| Formula | System | Theory | Remark | Result |
|---|---|---|---|---|
| amorphous LaAlO$_{3}$ network | one Ne atom, at one cell's bottleneck, in a ring of 2 Al, 2 La and 4 O atoms, centred 1.35 Å from the nearest atom of the undisturbed glass, closest contact Ne to O 2.32 Å | transition-state theory on r2SCAN+rVV10 | not checked against measurements; a learned potential made the glass; bonds of the glass change; the top is approximate, as no saddle converged; uncertain by an order of magnitude or more; a real film may be far more permeable | log10 P at 25 °C for that cell (dilute-gas permeability P in mol/(m·s·Pa)) -47.5; log10 P at 200 °C for that cell (dilute-gas permeability P in mol/(m·s·Pa)) -35.2; log10 P at 400 °C for that cell (dilute-gas permeability P in mol/(m·s·Pa)) -28.9 |
| a-InGaO (In:Ga = 1:5) | O atom (bonded to 3 Ga; to 4 Ga without the defect; 2.50 Å from the defect) at an O vacancy holding one H (charge -1; as H on metal; the missing O was bonded to 3 Ga; nearest metals Ga at 1.4 Å, Ga at 1.9 Å, Ga at 2.0 Å, Ga at 3.2 Å and Ga at 3.5 Å) | HSE06 on r2SCAN geometries | such values missed their lab check; a learned potential made the glass; metals trap two of the electrons, and in HSE06 such forms are almost never as stable as charge +1; the sign means little, as η is near 1 | ¹⁷O quadrupole coupling constant (C_Q) -5.46 MHz |